Formula  Space group  System  Method  Work function [eV]  measured
Pd7In  I4/mmm  (114) surface  r2SCAN  4.97  -
ScReAl  Imma  (001) surface plane  r2SCAN  3.84  -
Cu2GeTe2S  Imm2  (100) surface plane  r²SCAN+rVV10  5.24  -
TaMn2B4  Immm  (110) surface plane  r2SCAN  4.48  -
YHf3N4  P63/mmc  (10-12) surface plane  r2SCAN  2.73  -
Zr4CuSi  P4/mcc  (111) surface plane  r2SCAN  3.68  -
CeIn2Bi  P4/mmm  (101) surface plane  r2SCAN  3.35  -
Ca3Pd4Si4  Immm  (013) surface plane  r2SCAN  3.35  -
YbSi3  I4/mmm  (301) surface  r2SCAN  3.77  -
TaAl  Cmmm  (010) surface  r2SCAN  4.12  -
Sr2ReN3  C2/c  (11-1) surface  r2SCAN  2.51  -
ThSn2  Cmcm  (010) surface plane  r2SCAN  3.97  -
U2Al  P6/mmm  (11-22) surface  r2SCAN  3.42  -
Ti3MoIr2  Cmmm  (151) surface plane  r2SCAN  4.20  -
Pr2Rh3Ge  R-3m  (10-11) surface plane  r2SCAN  2.98  -
Mg2ZrIr3  P-3m1  (0001) surface plane  r2SCAN  4.31  -
Sc6Ni2Ge  Immm  (111) surface plane, non-spin-polarized  r2SCAN  3.52  -
Sc2IrO6  P42/mnm  (110) surface  r2SCAN  6.49  -
La3Sn  Pm-3m  (221) surface plane  r²SCAN+rVV10  2.76  -
B19 MoIr  Pmma  (101) surface plane  LDA  4.71  -
Fe2CuGe2  Pmma  (211) surface plane  r2SCAN  4.54  -
Y3Mg2Pd3  P63/mcm  (11-22) surface plane  r2SCAN  3.34  -
Tb2Pd5Ge2  C2/m  (31-2) surface  r2SCAN  4.23  -
Zr5NiSn3  P63/mcm  (10-10) surface plane, non-spin-polarized  r2SCAN  4.32  -
Zr2Ni3  Cmcm  (110) surface plane, non-spin-polarized  r2SCAN  3.51  -
CaPtCu  Imma  (211) surface  r²SCAN+rVV10  3.40  -
VFeAs2  P21/m  (011) surface plane  r2SCAN  4.93  -
TiZnGa2  P4/mmm  (101) surface plane  r2SCAN  4.10  -
Zr3BS3  P21/m  (001) surface plane  r2SCAN  4.85  -
Nb2Fe3Al  P63/mmc  (10-12) surface plane  r2SCAN  3.91  -
hcp Zn  P63/mmc  (0001) surface  r²SCAN+rVV10  4.17  work function = 4.26 eV ((0001) face, photoelectric)
Pt2Au13  P-1  (2-10) surface plane  r2SCAN  5.29  -